{"compound": "amorphous indium zinc oxide with an atomic In:Zn ratio of 1:2", "system": "Zn atom (neighbours O at 1.98, 2.01 and 2.02 Å; H at 1.63 Å; nearest metal Zn at 2.68 Å; 1.63 Å from the defect) at an O vacancy holding one H (charge +1; as H on metal; the missing O was bonded to 3 Zn; nearest metals Zn at 1.7 Å, Zn at 1.8 Å, Zn at 2.7 Å, Zn at 2.9 Å and Zn at 3.2 Å)", "method": "HSE06 ΔSCF on r2SCAN geometries", "remark": "not checked against measurements; a learned potential made the glass; without the cell's charged background, about 0.2 eV higher per unit of positive charge", "core-level Zn 2p binding-energy shift (relative to its element's mean in the defect-free film) [eV]": 0.73}